Calculated properties

alpha-Rb₂Te
functional: PBEsol
enthalpy of formation: -0.98 eV/atom

In3Ga5As8 (P3m1)
functional: PET-OMat-S (machine-learned potential)
enthalpy of formation: -0.26 eV/atom

MgSn4SeTe4 (I4mm)
functional: r2SCAN
enthalpy of formation: -0.41 eV/atom

MnPt7 (I4/mmm)
functional: r2SCAN
enthalpy of formation: -0.28 eV/atom

Au₃B₂Y (P6/mmm, no. 191)
functional: PET-OMat-S (machine-learned potential)
enthalpy of formation: 0.11 eV/atom

AgAlSc (P6̄m2, no. 187)
functional: AM05
enthalpy of formation: -0.39 eV/atom

AgLiCdO2 (C2/m)
functional: r2SCAN
enthalpy of formation: -1.01 eV/atom

LaPt₄Zn (F4̄3m, no. 216)
functional: N12
enthalpy of formation: -0.75 eV/atom

ZrGeO4 (Cmmm)
functional: PBEsol
enthalpy of formation: -2.54 eV/atom

HfTa2Nb3C6 (P4mm)
functional: PBEsol
enthalpy of formation: -0.71 eV/atom

O₆Os₂Sr (P3̄1m, no. 162)
functional: PBEsol
enthalpy of formation: -1.52 eV/atom

Ag₂Ti (Cmmm, no. 65)
functional: PET-OMat-S (machine-learned potential)
enthalpy of formation: 0.12 eV/atom

Cs3RbAuBr3 (Amm2)
functional: PBEsol
enthalpy of formation: -1.44 eV/atom

AlGaNP (P222₁, no. 17)
functional: LDA
remark: doubtful: it includes the strain energy of another functional's geometry
enthalpy of formation: -0.62 eV/atom

HfSe₆Sn₂ (C2/m, no. 12)
functional: SCAN+rVV10
enthalpy of formation: -0.69 eV/atom

CaHg₂S₅Zn₂ (R3m, no. 160)
functional: PET-MAD-S 1.6 (machine-learned potential)
enthalpy of formation: -0.87 eV/atom